Simulation summary

crystal; space group; system; functional; remark; result
bcc Ti; -; -; PBE; -; "density of states within about 0.2 eV of the Fermi level 2.287 states/eV per atom; mean Fermi velocity 2.991 10⁵ m/s"
Fe-Co compound Fe5Co3; C2/m, #12; +2.4% biaxial strain in the (001) plane; PBEsol; -; "density of states within about 0.2 eV of the Fermi level 0.705 states/eV per atom; spin polarisation near the Fermi level -46.43 %; largest spin moment on one atom 2.567 μB; mean in-plane stress, positive in tension 8.780 GPa"
cesium copper vanadium nitride (CsCuVN2); P-4m2, #115; -; LDA; -; "density of states within about 0.2 eV of the Fermi level 0.476 states/eV per atom; spin polarisation near the Fermi level -2.07 %"
titanium carbide (TiC); P63/mmc, #194; -; PBE; -; density of states within about 0.2 eV of the Fermi level 0.116 states/eV per atom
Mo-Co-Al compound Mo2CoAl; F-43m, #216; -; PBEsol; doubtful; density of states within about 0.2 eV of the Fermi level 0.600 states/eV per atom
HfWSi4; F222; -; LDA; -; density of states within about 0.2 eV of the Fermi level 0.288 states/eV per atom
TaAl; Cmmm; on the lattice of WAl; revTPSS; -; "density of states within about 0.2 eV of the Fermi level 0.434 states/eV per atom; mean Fermi velocity 6.033 10⁵ m/s"
Cu-In-Sn compound CuInSn; I4mm, #107; -; PW91; doubtful; "density of states within about 0.2 eV of the Fermi level 0.500 states/eV per atom; mean Fermi velocity 9.242 10⁵ m/s"
Ta-Mg compound TaMg; Pm-3m, #221; -; PBEsol; -; density of states within about 0.2 eV of the Fermi level 0.997 states/eV per atom
NbSSe; R3m, #160; -; LDA; -; "density of states within about 0.2 eV of the Fermi level 0.890 states/eV per atom; mean Fermi velocity 2.319 10⁵ m/s"
ordered Sn0.125Ge0.625Si0.25; R3m, #160; +1.5% biaxial strain in the (0001) plane, other dimensions held; GFN1-xTB (tight binding); -; "density of states within about 0.2 eV of the Fermi level 0.047 states/eV per atom; energy relative to the unstrained cell 5.005 meV/atom; mean in-plane stress, positive in tension 2.119 GPa"
rhodium silicide (RhSi); P21/c, #14; -; r2SCAN; -; density of states within about 0.2 eV of the Fermi level 0.086 states/eV per atom
InGaNAs; R3m; +3% shear strain between [0001] and [1-100]; PBE; doubtful: the k-mesh, or the interpolation on it, may be too coarse; density of states within about 0.2 eV of the Fermi level 0.109 states/eV per atom
Fe2SbBr; R-3m, #166; -; WC; -; "density of states within about 0.2 eV of the Fermi level 1.307 states/eV per atom; mean Fermi velocity 2.065 10⁵ m/s; spin polarisation near the Fermi level -60.17 %; largest spin moment on one atom 2.372 μB"
Ru-Pt-Ag-Al compound Ru2PtAgAl; I4mm, #107; on the lattice of Ru2PtCuAl; PBEsol; -; density of states within about 0.2 eV of the Fermi level 0.901 states/eV per atom
Ni-Ag-Sn compound Ni3Ag3Sn2; Pmm2, #25; +1% biaxial strain in the (010) plane, other dimensions held; PBE; -; density of states within about 0.2 eV of the Fermi level 0.642 states/eV per atom
ZrTi3Si3Ge; Pm, #6; -; LDA; -; density of states within about 0.2 eV of the Fermi level 0.297 states/eV per atom
fcc Pt; -; -; rSCAN; -; "density of states within about 0.2 eV of the Fermi level 1.782 states/eV per atom; mean Fermi velocity 4.217 10⁵ m/s"
Sn4C3Ge; P3m1, #156; +1.5% biaxial strain in the (11-20) plane, other dimensions held; r2SCAN; -; density of states within about 0.2 eV of the Fermi level 0.258 states/eV per atom
titanium niobium oxide (TiNbO4); I-4m2, #119; +2.25% shear strain between [100] and [001]; PBEsol; -; "density of states within about 0.2 eV of the Fermi level 0.581 states/eV per atom; spin polarisation near the Fermi level 53.45 %; largest spin moment on one atom 0.294 μB; energy relative to the unstrained cell 0.529 meV/atom; shear stress 0.663 GPa"
magnesium cadmium tungsten telluride (Mg2CdWTe6); Imm2, #44; -; PBEsol; doubtful; density of states within about 0.2 eV of the Fermi level 0.206 states/eV per atom
NbWS2Se2; P-6m2; +1% biaxial strain in the (0001) plane; LDA (VWN); -; density of states within about 0.2 eV of the Fermi level 0.499 states/eV per atom
Ta-Al compound TaAl2; Cmmm, #65; on the lattice of TaZn2; PBE; -; density of states within about 0.2 eV of the Fermi level 0.448 states/eV per atom
V-Pt-Ni compound VPtNi; Pmmm, #47; -3% biaxial strain in the (001) plane; PBE; -; density of states within about 0.2 eV of the Fermi level 0.734 states/eV per atom
Li-Hf-Zr compound LiHfZr2; Pmm2, #25; +1.5% uniaxial strain along [001], other dimensions held; PW91; -; "density of states within about 0.2 eV of the Fermi level 1.241 states/eV per atom; mean Fermi velocity 2.455 10⁵ m/s"
LiAgB2C2; P-3m1; -; r2SCAN; -; density of states within about 0.2 eV of the Fermi level 0.054 states/eV per atom
ordered W0.5Mo0.5N; Pmm2, #25; -0.75% uniaxial strain along [010]; LDA; -; "density of states within about 0.2 eV of the Fermi level 0.523 states/eV per atom; mean Fermi velocity 5.238 10⁵ m/s"
lithium lead aluminum arsenide (LiPbAlAs2); Pmmm, #47; -; PBE+D3(BJ); -; density of states within about 0.2 eV of the Fermi level 0.465 states/eV per atom
zirconium rhenium selenide (ZrReSe4); P-6m2, #187; -; LDA; -; density of states within about 0.2 eV of the Fermi level 0.616 states/eV per atom
Na-Y-Bi compound NaYBi; I4/mmm, #139; -4.5% biaxial strain in the (001) plane; PBEsol; -; density of states within about 0.2 eV of the Fermi level 0.582 states/eV per atom
rock-salt LaTe; Fm-3m, #225; -; PBEsol; -; "density of states within about 0.2 eV of the Fermi level 0.677 states/eV per atom; mean Fermi velocity 6.560 10⁵ m/s"
lanthanum platinum tin oxide (La2PtSnO6); R-3, #148; -; r2SCAN+rVV10; -; density of states within about 0.2 eV of the Fermi level 0.429 states/eV per atom